Task: estimate the HSE06 result for the neutral arsenic vacancy in SrScAs (No. 129) (48-atom simulation cell, with respect to the elemental phases) (remark: doubtful: it includes the strain energy of another functional's geometry).
Answer: formation enthalpy 4.0 eV

Q: What does HSE06 give for HfTi3Ta4Cr4 (No. 10)?
A: The computed Eg is 0.0 eV.

Task: estimate the PBEsol result for the cerium bromide (0001) surface (No. 176) (12.9 Å thick).
Answer: average nearest-neighbor distance 2.933 Å, film thickness (nucleus to nucleus) 11.36 Å and minimum nearest-neighbour distance 2.894 Å

Q: What does HSE06 give for the HfAuAg (100) surface (No. 129) (8.6 Å thick)?
A: The E_vac − EF is 3.6 eV.

Task: estimate the EAM (force field) result for WPt3 (No. 59).
Answer: average volume per atom 16 Å³ per atom

Task: estimate the optB88-vdW result for the neutral silicon vacancy in Zr3Co4Ge2Si2 (No. 71) (33-atom simulation cell, with respect to the elemental phases) (remark: doubtful: it includes the strain energy of another functional's geometry).
Answer: formation enthalpy 3.3 eV

Q: What does r2SCAN give for HfW2TiSi4 (Pm)?
A: The lattice parameter a is 4.878 Å, the b lattice parameter is 4.018 Å and the unit cell dimension c is 6.129 Å.

Task: estimate the PET-OMat-S (machine-learned potential) result for FePdSb4 (P21/c) (remark: without LO-TO splitting).
Answer: highest-frequency Γ mode without LO–TO splitting 266 cm⁻¹